First-principles data

Q: What does ωB97M-V//r2SCAN+rVV10 give for amorphous Al2O3 bearing 7.2 OH per nm², with adsorbed SnCl4 (undissociated, 0.90 molecules/nm²) (remark: not checked against measurements; one small patch, and a learned potential made the glass; the surface is metastable, as it has a lower form)?
A: The adsorption energy E_ads (negative = exothermic) is -1.64 eV.

Q: What does ωB97M-V//r2SCAN+rVV10 give for SiF4 at the H-terminated 4H-SiC(0001) surface, one H atom per topmost Si (undissociated, 1.02 molecules/nm²) (remark: not checked against measurements)?
A: The adsorption energy E_ads (negative = exothermic) is -0.20 eV.

Q: What does RPBE-D3//r2SCAN+rVV10 give for WCl5 on AlN(0001), top Al atoms three-quarters NH2-terminated and one-quarter NH3-terminated (undissociated, 1.00 molecules/nm²) (remark: not checked against measurements; the slab has an unscreened polarization field; a bond of the surface opens)?
A: The adsorption energy E_ads (negative = exothermic) is -1.00 eV.

Task: estimate the vdW-DF2 result for adsorbed H atom on the bare (100) surface of copper (adsorbate surface density 0.99 × 10¹⁸ m⁻²) (remark: the same calculation in r2SCAN+rVV10 missed its lab check).
Answer: adsorption energy E_ads (negative = exothermic) -2.18 eV and E(adsorbate/surface) − E(surface) − ½E(H2) 0.26 eV

Task: estimate the r2SCAN+rVV10 result for H2O2 on Ir(111) bearing a (2×2) quarter layer of O at fcc sites (undissociated, 0.98 molecules/nm²) (remark: not checked against measurements; at best metastable, as a reacted form is lower in r2SCAN+rVV10).
Answer: adsorption energy E_ads (negative = exothermic) -1.01 eV

Q: What does rev-vdW-DF2//r2SCAN+rVV10 give for pyridine adsorbed on bare GaAs(110) (undissociated, 0.74 molecules/nm²) (remark: the same calculation in r2SCAN+rVV10 missed its lab check)?
A: The adsorption energy E_ads (negative = exothermic) is -1.17 eV.

Task: estimate the RPBE-D3//r2SCAN+rVV10 result for N2 adsorbed on β-Si3N4(0001) with 6.0 F and 6.0 NH per nm² (coverage 0.67 per nm², intact) (remark: not checked against measurements).
Answer: adsorption energy E_ads (negative = exothermic) -0.16 eV

Q: What does r2SCAN+rVV10 in VASP give for MoOCl4 adsorbed on bare NiAl(110) (coverage 1.08 per nm², intact) (remark: this method missed its lab check; at best metastable, as a reacted form is lower in r2SCAN+rVV10)?
A: The adsorption energy E_ads (negative = exothermic) is -3.24 eV.

Task: estimate the RPBE-D3//r2SCAN+rVV10 result for O2 adsorbed on hydroxylated anatase TiO2(001) with 4.7 × 10¹⁴ terminal OH per cm² (undissociated, 0.78 molecules/nm²) (remark: not checked against measurements; the real surface's reconstruction is left out).
Answer: adsorption energy E_ads (negative = exothermic) -0.11 eV

Q: What does optB88-vdW//rev-vdW-DF2 give for surface-bound SiFI3 on (10-11)-oriented hexagonal MoSi2 with silicon termination (remark: the same calculation in rev-vdW-DF2 missed its lab check)?
A: The E_ads (negative if bound) is -0.82 eV and the formation energy relative to HF(g), SiH4(g), HI(g) and H2(g) is -4.09 eV.

Q: What does rev-vdW-DF2 give for c-C5H6/TiN(100) (N/Ti-terminated) (remark: this method missed its lab check)?
A: The E_ads (negative if bound) is -0.69 eV and the reaction energy of formation from gaseous CH4 and gaseous H2 is 5.31 eV.

Q: What does rev-vdW-DF2//r2SCAN+rVV10 give for MgCp2 adsorbed on Si(111), with one CH3 on each top Si atom (coverage 0.87 per nm², intact) (remark: not checked against measurements)?
A: The adsorption energy E_ads (negative = exothermic) is -0.33 eV.

Q: What does ωB97M-V//r2SCAN+rVV10 give for amorphous SiO2 with 4.1 F per nm², with adsorbed HCl (undissociated, 0.69 molecules/nm²) (remark: not checked against measurements; one small patch, and a learned potential made the glass; the surface is metastable, as it has a lower form)?
A: The adsorption energy E_ads (negative = exothermic) is -0.28 eV.

Task: estimate the RPBE-D3//r2SCAN+rVV10 result for Ge(100)-(2×1) with one Cl on each dimer atom and adsorbed SiH2I2 (undissociated, 0.78 molecules/nm²) (remark: not checked against measurements; at best metastable, as a reacted form is lower in r2SCAN+rVV10).
Answer: adsorption energy E_ads (negative = exothermic) -0.30 eV

Task: estimate the optB88-vdW//rev-vdW-DF2 result for Al(CH3CH(CH2)CH3)2(CH2CHCH2) adsorbed on Al/Rh-terminated RhAl(110) (remark: the same calculation in rev-vdW-DF2 missed its lab check; a bond is so stretched that an adsorbate may be little more than its pieces).
Answer: E_ads (negative if bound) -2.65 eV and formation energy (reference species: Al(s), CH4(g), H2(g)) 5.58 eV

Task: estimate the r2SCAN+rVV10 result for MoCl5 adsorbed at the bare (-111) face of monoclinic ZrO2 (undissociated, 0.75 molecules/nm²) (remark: not checked against measurements; at best metastable, as a reacted form is lower in r2SCAN+rVV10).
Answer: adsorption energy E_ads (negative = exothermic) -3.54 eV

Task: estimate the rev-vdW-DF2//r2SCAN+rVV10 result for SiMe3(NMe2) adsorbed on bare wurtzite ZnO(10-10) (undissociated, 0.75 molecules/nm²) (remark: not checked against measurements).
Answer: adsorption energy E_ads (negative = exothermic) -1.39 eV

Task: estimate the rev-vdW-DF2//r2SCAN+rVV10 result for AlMe2(OiPr) adsorbed on fluorinated β-Ga2O3(010), with 2.9 terminal F and 8.7 bridging F per nm² (undissociated, 0.73 molecules/nm²) (remark: not checked against measurements; counts from the monomer, though the vapour can be largely dimers; the surface is metastable, as it has a lower form; at best metastable, as a reacted form is lower in r2SCAN+rVV10; a bond of the surface opens).
Answer: adsorption energy E_ads (negative = exothermic) -2.79 eV

Task: estimate the r2SCAN+rVV10 result for HCHO adsorbed on bare W(110) (coverage 0.88 per nm², intact) (remark: this method missed its lab check).
Answer: adsorption energy E_ads (negative = exothermic) -2.83 eV

Task: estimate the rev-vdW-DF2//r2SCAN+rVV10 result for SiH2(NHtBu)2 adsorbed on hydroxylated hexagonal La2O3(0001), with 10.0 OH per nm² (coverage 0.83 per nm², intact) (remark: not checked against measurements; one of several forms of this termination; the surface is metastable, as it has a lower form; a bond of the surface opens).
Answer: adsorption energy E_ads (negative = exothermic) -0.95 eV

Q: What does rev-vdW-DF2 give for HfCp(NMe2)3 adsorbed on bare Co(0001) (undissociated, 0.68 molecules/nm²) (remark: the same calculation in r2SCAN+rVV10 missed its lab check; the program warned about an electronic state)?
A: The adsorption energy E_ads (negative = exothermic) is -1.79 eV.

Q: What does rev-vdW-DF2//r2SCAN+rVV10 give for Pt(MeCp)Me3 adsorbed on Si0.5Ge0.5(100)-(2×1), with one H on each dimer atom (undissociated, 0.82 molecules/nm²) (remark: not checked against measurements; one random arrangement of the alloy)?
A: The adsorption energy E_ads (negative = exothermic) is -0.50 eV.

Q: What does optB88-vdW//rev-vdW-DF2 give for SiI3N(C(CH3)(NCH(CH3)2))(CH(CH3)2) adsorbed on the Si-terminated NiSi2(111) surface (remark: the same calculation in rev-vdW-DF2 missed its lab check; a lower, chelated state may have been missed)?
A: The E_ads (negative if bound) is -0.58 eV and the ΔEf (references: CH4(g), NH3(g), SiH4(g), HI(g), H2(g)) is 3.34 eV.

Task: estimate the r2SCAN+rVV10 result for atomic O adsorbed on fluorinated monoclinic HfO2(-111), with 18.3 F per nm² (adsorbate surface density 0.76 × 10¹⁸ m⁻²) (remark: not checked against measurements; the surface is metastable, as it has a lower form; a bond of the surface opens).
Answer: adsorption energy E_ads (negative = exothermic) -1.65 eV and E(adsorbate/surface) − E(surface) − ½E(O2) 1.18 eV